Calculated properties

When magnetite (Fe3O4) [Fd-3m] (at 15 GPa) is calculated with HSE, the computed band gap is 0.00 eV.
We ran GW (G0W0 from r²SCAN) on SnMgSSe [P-4m2] and found that its computed band gap is 1.15 eV.
When La$_{2}$CuBiS$_{5}$ [Ima2] is calculated with GW (G0W0 from PBE), the computed band gap is 2.25 eV.
When Mg$_{2}$Zn$_{2}$S$_{3}$Se [R3m] is calculated with HSE, the computed band gap is 2.90 eV.
We ran HSE on Ag$_{2}$Al$_{3}$ [P-3m1] and found that its computed band gap is 0.00 eV.
When Sc$_{2}$TiRh$_{3}$ [Cmmm] is calculated with HSE, the computed band gap is 0.00 eV.
When Ni$_{3}$SnN [Pm-3m] (biaxially strained by +1.5% in the (111) plane) is calculated with HISS, the computed band gap is 0.00 eV.
When Si0.5Ge0.5 (alloy, amorphous) is measured, the optical gap is 1.45 eV (film, hydrogenated a-Si,Ge:H, about 50 at.% Ge, glow discharge, Tauc plot). We ran mBJ on SiGe [R-3m] (+3% biaxial strain in the (11-20) plane, other dimensions held) and found that its computed band gap is 0.76 eV.
When YIn2AlN4 [Cmmm] is calculated with rSCAN, the computed band gap is 0.94 eV.
When Li$_{4}$Zn$_{4}$AsP$_{3}$ [Cm] is calculated with GGA-PBEsol, the computed band gap is 0.98 eV.
We ran TASK on GaAl$_{5}$As$_{6}$ [C222] and found that its computed band gap is 2.46 eV.
When Sr$_{2}$SiO$_{4}$ [I4/mmm] (using the Ca$_{2}$SiO$_{4}$ cell parameters) is calculated with LDA, the computed band gap is 3.91 eV.
When Mg2BeHgZn2Te3S3 [P1] is calculated with DD-RSH-CAM, the computed band gap is 2.48 eV.
When AuAgF$_{6}$ [P312] is calculated with HISS+SOC, the computed band gap is 1.76 eV.
We ran r²SCAN on RbLiCaSe2 [I-4m2, #119] and found that its computed band gap is 3.16 eV.
We ran HSE12s on Y$_{3}$Ag$_{2}$Ga [P4/mmm] and found that its computed band gap is 0.00 eV.
Experimentally, unstrained Mg2SiO4 (forsterite, Pnma) has a band gap of 7.8 eV. We ran DD-RSH-CAM on Mg$_{2}$SiO$_{4}$ [Fd-3m] (+3% uniaxial strain parallel to [111]) and found that its computed band gap is 8.81 eV.
We ran HSE on Sc3Cu2Al [P4/mmm] (on the lattice of Ti3Cu2Al) and found that its computed band gap is 0.00 eV.
As measured, CuAl (body-centered orthorhombic) has a band gap of 0 eV (metallic, no gap). When CuAl [Pm-3m] is calculated with HSE, the computed band gap is 0.00 eV.
We ran TPSSh on Sr$_{3}$CaSe$_{8}$ [P2] and found that its computed band gap is 1.36 eV.
When Sb$_{2}$Se$_{2}$Te [Cm] is calculated with HSE06+D3(BJ), the computed band gap is 0.52 eV.
When Ba$_{6}$Se$_{3}$TeS$_{2}$ [C2/m] (biaxially strained by -3% in the (001) plane) is calculated with v2-sregTM, the computed band gap is 1.78 eV.
When K$_{3}$Cd$_{2}$Cl$_{7}$ [I4/mmm] is calculated with HSE, the computed band gap is 3.89 eV.
When Pb4SeTe3 [P4/mmm] (+3% biaxial strain in the (110) plane) is calculated with HSE, the computed band gap is 0.83 eV.